PtSb(101̄0) grown on YInO₃(112̄0) by r²SCAN+rVV10 (remark: this method failed a lab check: work of separation) → work of separation 0.71 J m⁻²
AlAs0.75P0.25/MgS on Ge(110) by HSE06 with spin–orbit coupling → VBO (AlAs₀.₇₅P₀.₂₅ − MgS) 2.255 eV, theoretical energy gap of AlAs₀.₇₅P₀.₂₅ 1.983 eV, theoretical energy gap of MgS 4.534 eV
Au(001) coating on Al₂O₃(112̄0) (corundum type) by r²SCAN+rVV10 with HSE06 band edges → electron injection barrier 3.78 eV [measured: Au on Al2O3 (amorphous): Schottky barrier for electrons 4.1 eV (ALD film on (100) Si, not crystallized, internal photoemission)]
In(101) coating on Si-terminated W5Si3-type Mo₅Si₃(110) by r²SCAN+rVV10 → work of separation 1.60 J m⁻², work of adhesion (limited to the metal's work of cohesion) 1.03 J m⁻², wetting angle θ 0 deg, interlayer distance at the interface 2.04 Å
Si₃Ge(110) [diamond structure (100)]/Cu₂ZnSnSe₄(100) junction by r²SCAN+rVV10 with HSE06 band edges → VBO (Si₃Ge − Cu₂ZnSnSe₄) -0.04 eV, CBO (Si₃Ge − Cu₂ZnSnSe₄) 0.03 eV
crystalline Nb₃TiN₄ on Al₂O₃ by r²SCAN (remark: a learned potential made the glass) → work function of the separated electrode 2.813 eV, work per unit area to separate the interface without relaxation 1.505 J m⁻²
PtGeSe(010)/LaOF(001) junction by r²SCAN+rVV10 with HSE06 band edges → VBO (PtGeSe − LaOF) 2.19 eV, CBO (PtGeSe − LaOF) -3.30 eV
SiGe covered by Nb₀.₉Ti₀.₁O₂.₄₅ by r²SCAN with hybrid band edges (remark: a learned potential made the glass; this method failed its lab check) → CBO (Nb₀.₉Ti₀.₁O₂.₄₅ − SiGe) 0.386 eV, VBO (SiGe − Nb₀.₉Ti₀.₁O₂.₄₅) 4.137 eV
Fm-3m NaCl(100) on P3121 Te(10-10) by r²SCAN+rVV10 → work of separation 0.18 J m⁻², minimum atom–atom distance between film and substrate 3.36 Å, interfacial dipole shift -0.08 eV
BeCo on diamond(110) by r²SCAN with HSE06 band edges (remark: this method failed its lab check) → electron injection barrier 4.26 eV, hole injection barrier 1.04 eV
Sr(111) on Ta2C(01−11) (anti-CdI2 structure) by r²SCAN+rVV10 → work of separation 1.76 J m⁻², work of adhesion (limited to the metal's work of cohesion) 0.86 J m⁻², wetting angle θ 0 deg, interlayer distance at the interface 2.74 Å
amorphous SiO₂/largely crystalline HfO₂ with an oxide layer whose cations are 75% Ba and 25% Ca by r²SCAN (remark: a learned potential made the glass) → ΔVt -1.330 V, thickness increase 2.842 Å, per-cation energy referenced to the corresponding crystalline oxide -1.245 eV